Simulation summary

the gas-phase reaction AlH2(iPr) → AlH + C3H8 by ωB97M-V//PBE0-D3(BJ) (remark: not checked against measurements) -> activation enthalpy at 298 K (one step) 240.3 kJ/mol, Gibbs energy of activation at 298 K and 1 bar (one step) 245 kJ/mol, Gibbs energy of activation at 500 K and 1 bar (one step) 248 kJ/mol, Gibbs energy of activation at 700 K and 1 bar (one step) 250 kJ/mol
gas-phase reaction SnMe3(NEtMe) → SnHMe3 + MeN=CHMe by CCSD(T)//PBE0-D3(BJ) (remark: not checked against measurements) -> activation enthalpy at 298 K (one step) 245.9 kJ/mol
oxidative addition reaction [Ir(cod)(acac)] + H2 → [IrH2(cod)(acac)] in the gas phase, acac: acetylacetonate, cod: 1,5-cyclooctadiene by PW6B95-D3(BJ)//ωB97X-D3(BJ) (remark: the same calculation in ωB97M-V missed its lab check on activation energies) -> activation enthalpy at 298 K (from separated reactants, singlet path) 64.6 kJ/mol
gas-phase reaction Zr(NHtBu)(OMe)3 → Zr(NH2)(OMe)3 + Me2C=CH2 by r2SCAN-D4//PBE0-D3(BJ) (remark: not checked against measurements) -> activation enthalpy at 298 K (one step) 274.6 kJ/mol
gas-phase reaction ScCl3 + H2O → ScCl2(OH) + HCl by r2SCAN-D4//ωB97M-V (remark: not checked against measurements; the saddle lies below the separated products; the reactants first form a complex; a lower saddle may have been missed; the barrier from the reactants' complex may be much higher) -> activation enthalpy at 298 K (one step, from separated reactants) -34.0 kJ/mol
gas-phase silylation WH2Cp2 + SiH2Cl2 → WH(SiHCl2)Cp2 + H2 by PBE0-D3(BJ)//ωB97X-D3(BJ) (remark: not checked against measurements) -> activation enthalpy at 298 K (from separated reactants, singlet path) 117.2 kJ/mol
gas-phase abstraction from SiH(CH3)3 by atomic hydrogen to form Si(CH3)3 and H2 by CCSD(T)//ωB97X-D3(BJ) (remark: the same calculation in ωB97M-V missed its lab check on activation energies; a lower saddle may exist) -> activation enthalpy at 298 K (from separated reactants, doublet path) 13.1 kJ/mol
gas-phase reaction MoCpH(CO)3 + H2 → MoH2(CO)3 + CpH by PBE0-D3(BJ) (remark: not checked against measurements; the saddle lies below the separated products; oxidative addition wasn't searched) -> activation enthalpy at 298 K (one step, from separated reactants) 239.4 kJ/mol, activation entropy at 298 K and 1 bar (one step, from separated reactants) -113 J/(mol K)
the gas-phase silylation SiH2I2 + Si2H6 → SiH3SiHI2 + SiH4 by PBE0-D3(BJ)//ωB97X-D3(BJ) (remark: not checked against measurements) -> activation enthalpy at 298 K (from separated reactants, singlet path) 213.3 kJ/mol
gas-phase proton-transfer reaction TaCl5 + CH3OH → Ta(CH3O)Cl4 + HCl by PBE0-D3(BJ)//ωB97X-D3(BJ) (remark: the same calculation in ωB97M-V missed its lab check on activation energies) -> activation enthalpy at 298 K (from separated reactants, singlet path) -12.7 kJ/mol
the gas-phase reaction PdCp(allyl) + H2 → Pd(allyl)H + CpH by ωB97M(2)//PBE0-D3(BJ) (remark: not checked against measurements; the saddle lies below the separated products; oxidative addition wasn't searched) -> activation enthalpy at 298 K (one step, from separated reactants) 116.3 kJ/mol
the gas-phase protolysis MoF5 + HI → MoF4I + HF by CCSD(T)//ωB97X-D3(BJ) (remark: the same calculation in ωB97M-V missed its lab check on activation energies; its basis overbinds saddles with such heavy atoms, so the barrier is probably too low) -> activation enthalpy at 298 K (from separated reactants, doublet path) 8.6 kJ/mol
gas-phase reaction MoCpMe(CO)3 + NH3 → MoCp(NH2)(CO)3 + CH4 by ωB97M-V//PBE0-D3(BJ) (remark: not checked against measurements; the barrier from the reactants' complex may be much higher) -> activation enthalpy at 298 K (one step, from separated reactants) 233.9 kJ/mol, Gibbs energy of activation at 298 K and 1 bar (one step, from separated reactants) 274 kJ/mol, Gibbs energy of activation at 500 K and 1 bar (one step, from separated reactants) 303 kJ/mol, Gibbs energy of activation at 700 K and 1 bar (one step, from separated reactants) 330 kJ/mol
gas-phase ligand exchange MoH2Cp2 + Al(CH3)3 → MoH(CH3)Cp2 + AlH(CH3)2 by ωB97M-V//ωB97X-D3(BJ) (remark: not checked against measurements) -> activation enthalpy at 298 K (from separated reactants, singlet path) 140.8 kJ/mol
gas-phase reaction Hf(N(CH3)2)3Cp + Si(NH2)4 → Hf(NHSi(NH2)3)(N(CH3)2)2Cp + HN(CH3)2, second reactant: a molecular model of an amino group; surface modeled: silicon nitride by r2SCAN-D4//ωB97X-D3(BJ) (remark: not checked against measurements; another of the model's groups binds in the highest saddle, which may lie too low) -> activation enthalpy at 298 K (from separated reactants, singlet path) 0.4 kJ/mol
gas-phase reaction Ti(OiPr)4 + H2S → Ti(OiPr)3(SH) + iPrOH by ωB97M(2)//PBE0-D3(BJ) (remark: not checked against measurements; the saddle lies below the separated products; the barrier from the reactants' complex may be much higher) -> activation enthalpy at 298 K (one step, from separated reactants) 27.3 kJ/mol
gas-phase formation of Ni(CH2CHCH2)(SiH3) and SiH3CH2CHCH2 from Ni(CH2CHCH2)2 and Si2H6 by silylation by PW6B95-D3(BJ)//ωB97X-D3(BJ) (remark: not checked against measurements; the saddle lies below the separated products) -> activation enthalpy at 298 K (from separated reactants, singlet path) 16.9 kJ/mol
gas-phase reaction Ti(OMe)3(OiPr) → TiH(OMe)3 + Me2CO by PBE0-D3(BJ) (remark: not checked against measurements; the saddle lies below the separated products) -> activation enthalpy at 298 K (one step) 190.7 kJ/mol, activation entropy at 298 K and 1 bar (one step) -22 J/(mol K)
gas-phase formation of InHCl2 and SiH3SiH2Cl from InCl3 and Si2H6 via ligand exchange by PBE0-D3(BJ)//ωB97X-D3(BJ) (remark: not checked against measurements) -> activation enthalpy at 298 K (from separated reactants, singlet path) 56.9 kJ/mol
the gas-phase reaction CoCp2 + SiH(NH2)3 → CoHCp + Si(NH2)3(cyclo[CHCHCHCHCH]), second reactant: a molecular model of a hydride on nitride; surface modeled: silicon nitride by PW6B95-D3(BJ)//ωB97X-D3(BJ) (remark: not checked against measurements; the saddle lies below the separated products; another of the model's groups binds in the highest saddle, which may lie too low) -> activation enthalpy at 298 K (from separated reactants, doublet path) 108.5 kJ/mol
gas-phase formation of SiH2Cl2 and BH2Cl from SiHCl3 and BH3 via ligand exchange by ωB97M-V//ωB97X-D3(BJ) (remark: not checked against measurements) -> activation enthalpy at 298 K (from separated reactants, singlet path) 50.1 kJ/mol
the gas-phase reaction Rh(acac)(C2H4)2 + H2 → RhH(C2H4)2 + Hacac, acac: acetylacetonato by CCSD(T)//PBE0-D3(BJ) (remark: not checked against measurements; the saddle lies below the separated products; oxidative addition wasn't searched) -> activation enthalpy at 298 K (one step, from separated reactants) 126.3 kJ/mol
gas-phase reaction HfCpCl3 + HOSiH2OSiH2OH → Hf(OSiH2OSiH2OH)CpCl2 + HCl, path: proton relay through the neighboring OH; second reactant: a molecular model of a pair of neighbouring silanols; surface modeled: silica by PW6B95-D3(BJ)//ωB97X-D3(BJ) (remark: not checked against measurements; the direct proton transfer may be lower) -> activation enthalpy at 298 K (from separated reactants, singlet path) 0.2 kJ/mol
gas-phase reaction AlH2(OEt) → AlH2(OH) + C2H4 by CCSD(T)//PBE0-D3(BJ) (remark: not checked against measurements) -> activation enthalpy at 298 K (one step) 270.8 kJ/mol